{"formula": "Sr2Mn2O5", "sg": "Pbam", "xc": "r²SCAN+U", "formation energy [eV/atom]": -2.6}
{"formula": "Lu2NiIn2Sn4", "sg": "Cmmm", "case": "(130) surface, no spin", "xc": "PBEsol", "surface energy [J/m2]": 1.0}